Calculations on the Si-N bond-breaking reaction in wet etching of silicon nitride (modeled as a Si(NH2)(OH)2-N(SiH3)2 cluster) by aqueous OH⁻ with N(CH3)4⁺ (3 additional explicit water molecules, 1 M preassociated etchant, associative pathway) with ωB97M-V/SMD//B3LYP-D4 (remark: this method missed its lab check) yield a ΔE(IM3, adduct) relative to separated reactants of -91.4 kJ mol⁻¹, an electronic energy of the fourth transition state relative to the separated reactants (Si-N breaks and H transfer) of -39.4 kJ/mol and a ΔEel(separated reactants → product complex) of -105.7 kJ mol⁻¹.
With r2SCAN molecular dynamics, we obtain for one impact of a neutral 25 eV Ar atom on rearranged form of bare monoclinic HfO2(001) (incident along the normal, on a line that passes 1.65 Å from O 0.1 Å below the top and 1.17 Å from O 1.7 Å below the top, slab at 0 K, depths below the host's highest atom, negative above it) (remark: the total energy wasn't well conserved; one trajectory, not a mean) a rise in potential energy 34.6 fs into the simulation of 7.72 eV, a rise in potential energy 40.8 fs into the simulation of 8.57 eV, a rise in potential energy 85.1 fs into the simulation of 13.44 eV, a rise in potential energy 143.1 fs into the simulation of 12.61 eV, a rise in potential energy 185.1 fs into the simulation of 10.61 eV and a rise in potential energy 242.1 fs into the simulation of 11.74 eV.